SrEuNiO2Br2 (I4mm) by r2SCAN+U → electron density of states mass 16 m_e, effective density of conduction states at 300 K 1.6e+21 per cm³, distance to the next conduction band of its spin 1.12 eV, hole density of states mass 25 m_e, effective density of valence states at 300 K 3e+21 per cm³, distance to the next valence band of its spin 0.00 eV
SbSBr (Pnma) by r2SCAN+rVV10 → electron density of states mass 1.5 m_e, effective density of conduction states at 300 K 4.6e+19 per cm³, distance to the next conduction band 0.00 eV, hole mass 1.1 m_e, hole density of states mass 1.5 m_e, effective density of valence states at 300 K 4.6e+19 per cm³
Zr3PS3 (I4132) by r2SCAN meta-GGA → electron density of states mass 3.5 m_e, effective density of conduction states at 300 K 1.6e+20 per cm³, distance to the next conduction band 0.05 eV, hole mass 0.55 m_e, hole density of states mass 3.3 m_e, effective density of valence states at 300 K 1.5e+20 per cm³
CuAuAl2Te4 (Pmn2_1) by r2SCAN+rVV10 → electron density of states mass 0.15 m_e, effective density of conduction states at 300 K 1.4e+18 per cm³, distance to the next conduction band 0.12 eV, hole mass 0.46 m_e, hole density of states mass 0.71 m_e, effective density of valence states at 300 K 1.5e+19 per cm³
Ca3ZnCoO6 (C2/c) by r2SCAN+U → electron density of states mass 9.1 m_e, effective density of conduction states at 300 K 6.9e+20 per cm³, distance to the next conduction band of its spin 0.43 eV, hole mass 3.4 m_e, hole density of states mass 6.5 m_e, effective density of valence states at 300 K 4.1e+20 per cm³
Cs2Rb3OsO6 (C2/m) by r2SCAN meta-GGA → electron density of states mass 2.9 m_e, effective density of conduction states at 300 K 1.2e+20 per cm³, distance to the next conduction band of its spin 0.07 eV, distance to the conduction bottom of the other spin 0.22 eV, hole mass 9.7 m_e, hole density of states mass 11 m_e
Ca2PtO4 (Imma) by r2SCAN meta-GGA → electron density of states mass 3.5 m_e, effective density of conduction states at 300 K 1.7e+20 per cm³, distance to the next conduction band 0.00 eV, hole mass 1.8 m_e, hole density of states mass 1.8 m_e, effective density of valence states at 300 K 5.9e+19 per cm³
Na2Ni3F8 (C2/m) by r2SCAN+U → electron density of states mass 13 m_e, effective density of conduction states at 300 K 1.2e+21 per cm³, distance to the next conduction band of its spin 0.00 eV, distance to the conduction bottom of the other spin 0.31 eV, hole mass 14 m_e, hole density of states mass 8.2 m_e
K3Mo2Br9 (P6_3/m) by r2SCAN+U+rVV10 → electron density of states mass 2.6 m_e, effective density of conduction states at 300 K 1e+20 per cm³, distance to the next conduction band of its spin 0.00 eV, hole mass 5.5 m_e, hole density of states mass 7.0 m_e, effective density of valence states at 300 K 4.6e+20 per cm³
C20H18Fe3N4O18 (P-1) by r2SCAN+rVV10 → electron density of states mass 7.0 m_e, effective density of conduction states at 300 K 4.7e+20 per cm³, distance to the next conduction band of its spin 0.03 eV, hole density of states mass 18 m_e, effective density of valence states at 300 K 1.9e+21 per cm³, distance to the next valence band of its spin 0.00 eV
LiSH·H2O (C2/m) by r2SCAN+rVV10 → electron density of states mass 0.51 m_e, effective density of conduction states at 300 K 9e+18 per cm³, distance to the next conduction band 0.58 eV, hole mass 4.8 m_e, hole density of states mass 5.5 m_e, effective density of valence states at 300 K 3.2e+20 per cm³
Rb3RuO3 (Cmcm) by r2SCAN meta-GGA → electron density of states mass 14 m_e, effective density of conduction states at 300 K 1.3e+21 per cm³, distance to the next conduction band of its spin 0.14 eV, hole mass 23 m_e, hole density of states mass 13 m_e, effective density of valence states at 300 K 1.2e+21 per cm³
Ba3Gd2IrO9 (P-3m1) by r2SCAN meta-GGA → electron density of states mass 1.8 m_e, effective density of conduction states at 300 K 5.9e+19 per cm³, distance to the next conduction band of its spin 0.13 eV, distance to the conduction bottom of the other spin 3.55 eV, hole mass 1.7 m_e, hole density of states mass 1.8 m_e
C30H22N4O8 (P-1) by r2SCAN+rVV10 → electron density of states mass 8.0 m_e, effective density of conduction states at 300 K 5.6e+20 per cm³, distance to the next conduction band 0.11 eV, hole mass 21 m_e, hole density of states mass 9.4 m_e, effective density of valence states at 300 K 7.3e+20 per cm³
TaSBr (F-43m) by r2SCAN meta-GGA → electron density of states mass 2.8 m_e, effective density of conduction states at 300 K 1.2e+20 per cm³, distance to the next conduction band of its spin 0.28 eV, distance to the conduction bottom of the other spin 0.25 eV, hole mass 7.3 m_e, hole density of states mass 6.2 m_e
CrGe2F6 (C2/c) by r2SCAN+U+rVV10 → electron density of states mass 3.1 m_e, effective density of conduction states at 300 K 1.4e+20 per cm³, distance to the next conduction band of its spin 0.76 eV, hole density of states mass 30 m_e, effective density of valence states at 300 K 4.2e+21 per cm³, distance to the next valence band of its spin 0.79 eV
Mg3Te2Se (Cc) by r2SCAN+rVV10 → electron density of states mass 0.20 m_e, effective density of conduction states at 300 K 2.3e+18 per cm³, distance to the next conduction band 0.88 eV, hole mass 1.2 m_e, hole density of states mass 2.9 m_e, effective density of valence states at 300 K 1.2e+20 per cm³
InV(PO4)2 (C2/m) by r2SCAN+U → electron density of states mass 23 m_e, effective density of conduction states at 300 K 2.7e+21 per cm³, distance to the next conduction band of its spin 1.29 eV, hole mass 17 m_e, hole density of states mass 12 m_e, effective density of valence states at 300 K 1.1e+21 per cm³
CaTiO3 (R-3) by r2SCAN meta-GGA → electron density of states mass 11 m_e, effective density of conduction states at 300 K 8.6e+20 per cm³, distance to the next conduction band 0.06 eV, hole mass 3.0 m_e, hole density of states mass 13 m_e, effective density of valence states at 300 K 1.2e+21 per cm³
Ge7Si25 (P1) by r2SCAN meta-GGA → electron density of states mass 0.88 m_e, effective density of conduction states at 300 K 2.1e+19 per cm³, distance to the next conduction band 0.04 eV, hole mass 0.30 m_e, hole density of states mass 0.93 m_e, effective density of valence states at 300 K 2.3e+19 per cm³
CsBiMn2Br8 (R32) by r2SCAN+U+rVV10 → electron density of states mass 7.9 m_e, effective density of conduction states at 300 K 5.6e+20 per cm³, distance to the next conduction band of its spin 0.01 eV, hole mass 6.5 m_e, hole density of states mass 9.2 m_e, effective density of valence states at 300 K 7e+20 per cm³
RbZnP (P-6m2) by r2SCAN+rVV10 → electron density of states mass 0.20 m_e, effective density of conduction states at 300 K 2.3e+18 per cm³, distance to the next conduction band 1.25 eV, hole mass 0.47 m_e, hole density of states mass 1.5 m_e, effective density of valence states at 300 K 4.5e+19 per cm³
TlPbAlF6 (Imma) by r2SCAN meta-GGA → electron density of states mass 0.92 m_e, effective density of conduction states at 300 K 2.2e+19 per cm³, distance to the next conduction band 0.28 eV, hole mass 3.4 m_e, hole density of states mass 7.2 m_e, effective density of valence states at 300 K 4.8e+20 per cm³
CuAlI2Br2 (C2) by r2SCAN+rVV10 → electron density of states mass 0.36 m_e, effective density of conduction states at 300 K 5.5e+18 per cm³, distance to the next conduction band 0.68 eV, hole mass 3.0 m_e, hole density of states mass 7.0 m_e, effective density of valence states at 300 K 4.6e+20 per cm³